Simulation summary

With r²SCAN+rVV10, we obtain for a C atom (in C4H9S; bonded to 3 H and C) of reacted BuSH (split into C4H9S (on Zr) and H (on O)) on pristine monoclinic ZrO$_{2}$($\bar{1}$11) (coverage 0.75 per nm²) (remark: other products may be lower) a shortest bond length C-H of 1.09 Å, a longest bond length C-H of 1.10 Å, a bond length C-C of 1.52 Å and a height above the adsorbate-free surface's top heavy atom of 2.7 Å. Calculations on a C atom (bonded to 3 H and N; one of 6 alike) of intact adsorbed HfCp(NMe2)3 on bare, unpassivated (110) GaAs (coverage 0.74 per nm²) with r²SCAN+rVV10 yield a shortest bond length C-H of 1.09 Å, a longest bond length C-H of 1.10 Å, a bond length C-N of 1.47 Å and a height above the adsorbate-free surface's top heavy atom of 1.6 Å. Calculations on a C atom (in C6H15InN; bonded to 2 H, N and C) of the adsorbed product of the step O-H* + InMe2(dmp) → O-InMe(dmp)* + CH4 (dmp = 3-dimethylaminopropyl) on hydroxylated wurtzite ZnO(0001), with 5.6 bridging OH per nm² (coverage 0.92 per nm²) with r²SCAN+rVV10 (remark: the slab has an unscreened polarization field; the product may have lower forms) yield a shortest bond length C-H of 1.10 Å, a longest bond length C-H of 1.11 Å, a bond length C-N of 1.46 Å, a bond length C-C of 1.52 Å and a height above the adsorbate-free surface's top heavy atom of 2.7 Å.